Simulation summary

compound, symmetry, case, method, remark, result
tetragonal PdAu₉Ag₂, #123, "neutral vacant Au site (site 3 of 4), 24-atom cell, chemical potentials of the pure elements", vdW-DF2, doubtful: it includes the strain energy of another functional's geometry, defect formation energy -0.74 eV
monoclinic Hf₂Zr₃Se₇Te₃, #8, "two-dimensional structure, number of layers: 1", r2SCAN+D3(BJ), -, calculated smallest direct gap 0.224 eV
monoclinic Pt₃SSe₂Te₃, #8, "neutral Se on the Te site (site 1 of 3), 27 atoms/cell", rVV10, -, density of states within about 0.4 eV of the Fermi level 0.334 states/eV per atom
rhombohedral InAlTe₂ (11-20) surface, #160, 6.1 Å thick film, BEEF-vdW, -, electron affinity 4.17 eV